{"compound": "Rb3Tl3PuBr8", "space_group": "R-3m", "method": "r²SCAN+rVV10", "magnetization [T]": 0.12}
{"compound": "C17H13CuN3O6", "space_group": "C2, no. 5", "method": "r²SCAN+rVV10", "magnetization [T]": 0.031}
{"compound": "K3Ba2CeO6", "space_group": "C2/m, no. 12", "method": "DFT (r2SCAN)", "magnetization [T]": 0.050, "degree of spin polarisation at the Fermi energy [%]": -100}
{"compound": "C24H24MnN6O8S2", "space_group": "P-1, no. 2", "method": "r²SCAN+rVV10", "magnetization [T]": 0.098}